formula & symmetry & system & functional & remark & result \\
\hline
monoclinic hafnia & P2$_{1}$/c & Hf-site Sc adjacent to Hf-site W, in its lowest form at each charge & HSE06 hybrid DFT & not checked against measurements & ΔV$_{rel}$ (q = -1, E$_{F}$ = E$_{V}$) -2.4 Å³; relaxation volume for q = -1, E$_{F}$ at the CBM -2.4 Å³ \\
cubic gallium(III) arsenide & - & Ga on the As site adjacent to Ga-site Mg, in its lowest form at each charge & HSE06 hybrid DFT & - & ΔV$_{rel}$ (q = +3, E$_{F}$ = E$_{V}$) 24.0 Å³; relaxation volume for q = +3, E$_{F}$ at the CBM 80.3 Å³; slope of defect formation energy vs. (001) biaxial tensile strain, charge state +3, Fermi level at VBM -124 meV/%; rate of change of the formation energy with uniaxial-stress tensile strain along [110], q = +3, Fermi energy at the valence band edge, lowest value over orientations -62 meV/%; strain coefficient of the formation energy (tension positive) for uniaxial loading along [110] with free lateral relaxation, most positive over orientations, charge +3, Fermi level at E$_{V}$ -60 meV/% \\
RuO2 & P42/mnm & S trapped at a vacancy of Ru, S next to 3 O & r2SCAN meta-GGA & run without spin, though r2SCAN would give the crystal moments; rough, from a coarse k-mesh & relaxation volume 3.8 Å³ \\
diamond-cubic germanium & Fd-3m & B substitutional adjacent to a Sb substitutional, in its lowest form at each charge & HSE06 hybrid DFT & - & relaxation volume in charge state 0 -11.8 Å³; slope of the defect formation energy versus biaxial strain in the (001) plane (tensile positive) for charge state 0 69 meV/%; strain derivative of the defect formation energy for uniaxial stress along [110] (tensile strain positive), charge state 0, minimum over defect orientations 30 meV/%; strain derivative of the defect formation energy for uniaxial stress along [110] (tensile strain positive), charge state 0, maximum over defect orientations 38 meV/% \\
4H-SiC & P63mc & Ga on Si's site next to O on C's site, in its lowest form at each charge & DD-r2SCAN & not checked against measurements & ΔV$_{rel}$ (q = -1, E$_{F}$ = E$_{V}$) 6.8 Å³; relaxation volume for q = -1, E$_{F}$ at the CBM 6.3 Å³; slope of defect formation energy vs. (001) biaxial tensile strain, charge state -1, Fermi level at VBM -114 meV/%; rate of change of the formation energy with uniaxial-stress tensile strain along [100], q = -1, Fermi energy at the valence band edge, lowest value over orientations -145 meV/%; strain coefficient of the formation energy (tension positive) for uniaxial loading along [100] with free lateral relaxation, most positive over orientations, charge -1, Fermi level at E$_{V}$ 56 meV/% \\
cubic diamond (carbon) & - & Be substitutional adjacent to a Sn substitutional, in its lowest form at each charge & r2SCAN meta-GGA & - & ΔV$_{rel}$ (q = +1, E$_{F}$ = E$_{V}$) 15.8 Å³; relaxation volume for q = +1, E$_{F}$ at the CBM 16.6 Å³; lowest (most negative or least positive) strain derivative of the formation energy among defect orientations, (001) biaxial tension, charge state +1, Fermi level at the valence band maximum -822 meV/%; maximum dE_f/dε over defect orientations for biaxial tensile strain in the (001) plane, q = +1, E$_{F}$ at the VBM -779 meV/%; rate of change of the formation energy with uniaxial-stress tensile strain along [110], q = +1, Fermi energy at the valence band edge, lowest value over orientations -540 meV/%; strain coefficient of the formation energy (tension positive) for uniaxial loading along [110] with free lateral relaxation, most positive over orientations, charge +1, Fermi level at E$_{V}$ -271 meV/% \\
monoclinic zirconium dioxide & P2$_{1}$/c & Zr-site Ca adjacent to Zr-site Ta, in its lowest form at each charge & DD-r2SCAN & not checked against measurements & ΔV$_{rel}$ (q = -2, E$_{F}$ = E$_{V}$) 6.7 Å³; relaxation volume for q = -2, E$_{F}$ at the CBM 6.1 Å³ \\
purple gold & Fm-3m & B interstitial migration, at rest B takes a site of Au and pushes that atom out, at the highest saddle for diffusion in three dimensions, B next to 6 Al and 2 Au & r2SCAN meta-GGA & rough, from a coarse k-mesh & relaxation volume 2.3 Å³ \\
cobalt disilicide & Fm-3m & added P atom, having taken the site of one Co, which it pushed off & r2SCAN meta-GGA & a host atom left its site as it relaxed; probably only metastable against splitting into two defects & defect relaxation volume (192-site supercell) 14.4 Å³; d$_{min}$(defect–Co) 2.11 Å; Q$_{Bader}$(P), defect atom -1.43 e \\
wurtzite GaN & P63mc & Be on Ga's site next to P on N's site, in its lowest form at each charge & HSE06 hybrid DFT & not checked against measurements & relaxation volume in charge state 0 6.0 Å³; slope of the defect formation energy versus biaxial strain in the (001) plane (tensile positive) for charge state 0 -92 meV/%; strain derivative of the defect formation energy for uniaxial stress along [100] (tensile strain positive), charge state 0, minimum over defect orientations -42 meV/%; strain derivative of the defect formation energy for uniaxial stress along [100] (tensile strain positive), charge state 0, maximum over defect orientations -26 meV/% \\
wurtzite ZnO & P63mc & Ag on Zn's site next to N on O's site, in its lowest form at each charge & HSE06 hybrid DFT & not checked against measurements & ΔV$_{rel}$ (q = -1, E$_{F}$ = E$_{V}$) 7.9 Å³; relaxation volume for q = -1, E$_{F}$ at the CBM 5.3 Å³; slope of defect formation energy vs. (001) biaxial tensile strain, charge state -1, Fermi level at VBM -104 meV/%; strain coefficient of the formation energy for uniaxial stress along [100], tension positive, charge state q = -1, E$_{F}$ = VBM -29 meV/% \\
wurtzite aluminum nitride & - & Al-site Sc adjacent to a vacancy on the Al sublattice, in its lowest form at each charge & r2SCAN meta-GGA & not checked against measurements & ΔV$_{rel}$ (q = -2, E$_{F}$ = E$_{V}$) 10.8 Å³; relaxation volume for q = -2, E$_{F}$ at the CBM -2.6 Å³; slope of defect formation energy vs. (001) biaxial tensile strain, charge state -2, Fermi level at VBM -561 meV/%; rate of change of the formation energy with uniaxial-stress tensile strain along [100], q = -2, Fermi energy at the valence band edge, lowest value over orientations -211 meV/%; strain coefficient of the formation energy (tension positive) for uniaxial loading along [100] with free lateral relaxation, most positive over orientations, charge -2, Fermi level at E$_{V}$ -192 meV/% \\